Simulation summary

Calculations on the (001) surface of cubic RbBH4 (F-43m) (13.9 Å film) with r2SCAN meta-GGA yield a CBM depth below vacuum of 0.5 eV. Experiment gives the (110) surface of InP (F-43m) an electron affinity of 4.38 eV (single crystal, (110) face, photoelectric threshold minus gap). Calculations on zinc-blende InP(110) surface (8.4-Å-thick slab) with DFT (PBE) yield a CBM depth below vacuum of 4.0 eV. With WC, we obtain for a sheet of MnPtS4 a CBM depth below vacuum of 5.6 eV. Calculations on InAl2N2P(11-20) surface (P3m1) (3.5-Å-thick slab) with DFT (PBEsol) yield a CBM depth below vacuum of 3.8 eV. Calculations on a substitutional iron impurity at the chromium site (FeCr) in a sheet of CrSiTe3 (1 in every 6 substituted) with DFT (PBEsol) yield a CBM depth below vacuum of 4.8 eV. With PBE0@PBE, we obtain for the (100) surface of SnSiO4 (P-421m) (6.8 Å film) a CBM depth below vacuum of 4.7 eV. With DFT (PBE), we obtain for GaAl2As3(100) surface (Imm2) (6.1-Å-thick slab) a CBM depth below vacuum of 4.9 eV. Calculations on an isolated sheet of 1T-HfSe2 (P-3m1) (2-layer stack) with DFT-LDA yield a CBM depth below vacuum of 5.3 eV. With DFT (PBEsol), we obtain for GeHfO4(010) surface (P21/m) (5.8-Å-thick slab) a CBM depth below vacuum of 3.3 eV. Calculations on ordered MgSe0.75Te0.25(010) surface (Cm) (10.7-Å-thick slab) with HSE06 hybrid DFT yield a CBM depth below vacuum of 3.2 eV. When SnO2 (P42/mnm) is measured, the electron affinity is 4.3 eV. Calculations on rutile SnO2(110) surface (10.2-Å-thick slab) with HSE06@PBE yield a CBM depth below vacuum of 6.5 eV. In the lab, AlN (P63mc) shows an electron affinity of 1.9 eV. With PBEsol+D3(BJ), we obtain for the (10-10) surface of layered hexagonal AlN (P63/mmc) (8.6 Å film) a CBM depth below vacuum of 2.9 eV.